First-principles data

Task: estimate the rev-vdW-DF2 result for the SiH2Cl2* → SiH2Cl* + Cl* step on Si-terminated NbSi2(10-12) at a CH3 precoverage of 7.8 nm⁻² (periodic surface cell of 1.53 square nanometres) (remark: this method missed its lab check on clean surfaces' barriers; the surface itself rearranges; the layer rearranges into a higher form than its reference, and a lower one may exist; may include a further rebuilding of the surface; it binds differently on the clean surface).
Answer: ΔE_TS relative to the clean surface (gas-phase reference for both) 1.34 eV

Task: estimate the r²SCAN + T-matrix and Boltzmann transport result for Ir on Al's site in wurtzite AlN (space group P63mc) (charge -1, 3 unpaired electrons, no free-carrier scattering, 1e20 defects/cm³, 300 K, relaxation-time approximation) (remark: this method missed its lab check on dopants that give free carriers; the defect's scattering is probably a little low; leaves out scattering by the defect's spin or reorientation).
Answer: frequency up to which the spectral thermal conductivity integrates to 50% of κ_lat 6.4 THz and phonon MFP Λ at κ_cum/κ_L = 50% 67 nm

Q: What does harmonic transition-state theory on r²SCAN+rVV10//rev-vdW-DF2 give for the reaction Mo(CH2CHCH2)Cp(CO)2* → Mo(CH2CCH2)Cp(CO)2* + H* on Mo(321) precovered with 10.8 O per nm² (periodic surface cell of 1.67 square nanometres) (remark: the same calculation in rev-vdW-DF2 missed its lab check on clean surfaces' barriers; may be too fast, as any rise to the separated fragments isn't counted)?
A: The log10 of the reactive sticking probability at 300 °C, assuming no blocking by the layer is -7.3.

Task: estimate the r2SCAN meta-GGA result for an O atom (bonded to 2 Ga and 2 Zn; to 2 Ga and 1 Zn without the defect; 3.01 Å from the defect) at an O vacancy (charge 0; the missing O was bonded to 2 In and 1 Ga; nearest metals Ga at 1.5 Å, In at 1.7 Å, In at 2.2 Å, Ga at 3.3 Å and Ga at 3.5 Å) in amorphous In-Ga-Zn-O (In:Ga:Zn = 1:1:2) (remark: such values missed their lab check; a learned potential made the glass).
Answer: ¹⁷O quadrupole coupling C_Q (eQV_zz/h) 3.12 MHz and asymmetry η_Q of the quadrupole coupling tensor 0.81

Q: What does r²SCAN on r²SCAN+rVV10 geometries give for intact adsorbed (1,5-cyclooctadiene)(ethylcyclopentadienyl)iridium on α-cristobalite SiO2(101) with 4.9 single silanols per nm² (coverage 0.61 per nm²)?
A: The ΔE_vac (adsorbate-covered minus adsorbate-free surface) is -0.58 eV.

Q: What does HSE06 on r²SCAN geometries give for a Ga atom (neighbours O at 1.84, 1.89 and 1.90 Å; H at 1.55 Å; nearest metal Ga at 2.90 Å; 1.55 Å from the defect) at an O vacancy holding one H (charge +1; as H on metal; the missing O was bonded to 3 Ga; nearest metals Ga at 1.9 Å, Ga at 2.4 Å, Ga at 2.8 Å, Zn at 2.9 Å and Zn at 3.4 Å) in gallium zinc oxide (amorphous, 1 Ga per 1 Zn) (remark: such values missed their lab check; a learned potential made the glass)?
A: The ⁷¹Ga quadrupole coupling C_Q (eQV_zz/h) is -27.2 MHz and the asymmetry η_Q of the quadrupole coupling tensor is 0.59.

Q: What does DFT (PBEsol) give for Ti on the Co site at the CSL interface between Si-terminated CoSi2(111) and Ru(0001) (one impurity atom per 0.86 nm², near-coincidence match of 7:13 surface cells, in-plane rotation 5.2°, misfit accommodated by straining the ruthenium 2% and 2%) (remark: the same calculation in r2SCAN missed its lab check; an idealized interface, with no sites tried inside the Ru; the conductor would break within itself first)?
A: The change in Griffith work of interfacial separation per solute atom (Rice-Wang, negative if embrittling), solute on the CoSi2 fracture surface is 0.85 eV.

Task: estimate the PBEsol on rescaled r²SCAN geometries result for a free-standing wire, 1.21 nm across and running along [110], of cubic OsAl (space group Pm-3m) (modeled as a periodic Al18Os18 cell of 36 atoms) (remark: functionals differ widely on its moments).
Answer: largest local magnetic moment on any atom 0.05 μB, minimum atomic magnetic moment m_min (negative when opposite to the largest moment) 0.00 μB and signed sum of atomic magnetic moments in the 36-atom cell 0.14 μB

Task: estimate the HSE06 on r²SCAN geometries result for a Zn atom (neighbours O at 1.96, 2.08 and 2.12 Å; H at 1.62 Å; nearest metal Zn at 2.88 Å; 1.62 Å from the defect) at an O vacancy with one H 4.0 Å away (charge -1; as H on metal; the missing O was bonded to 1 In, 1 Ga and 1 Zn; the metals nearest to the vacant site are Ga at 1.4 Å, In at 1.7 Å, Zn at 2.2 Å, Zn at 3.3 Å and In at 3.5 Å) in amorphous InGaZnO4 (remark: such values missed their lab check; a learned potential made the glass; metals trap two of the electrons, and in HSE06 such forms are almost never as stable as charge +1).
Answer: C_Q (e²qQ/h) of ⁶⁷Zn 21.9 MHz and asymmetry η_Q of the quadrupole coupling tensor 0.12

Task: estimate the rev-vdW-DF2//r²SCAN+rVV10 result for iPrOH adsorbed on aminated monoclinic HfO2(001), with 3.8 bridging NH2 and 3.8 bridging OH per nm² (coverage 0.95 × 10¹⁴ cm⁻², molecular state) (remark: not checked against measurements; the surface is metastable, as it has a lower form).
Answer: adsorption energy, negative when adsorption is favourable -0.97 eV

Task: estimate the LAK on r²SCAN geometries result for Tl-doped InP (F-43m, 6.1×10²⁰ cm⁻³, 3.12% of In sites substituted) (periodic dopant array, charge state q = 0, cell fixed to the undoped r2SCAN+rVV10 lattice, no SOC) (remark: not checked against measurements).
Answer: cell volume times rms matrix element of the dopant potential between conduction states separated by 0.93 Å⁻¹ and lying 0.90 eV from the band edge 120 eV Å³

Task: estimate the HSE06 ΔSCF on r²SCAN geometries result for substitutional Bi on the Hf site in zircon-type hafnium orthosilicate (charge -1, atom: O with 1 Si at 1.60 Å, 1 Hf at 2.15 Å and 1 Bi at 2.28 Å, 2.3 Å from the defect) (remark: such values missed their lab check).
Answer: O 1s core-level binding energy shift from the defect-free crystal -0.76 eV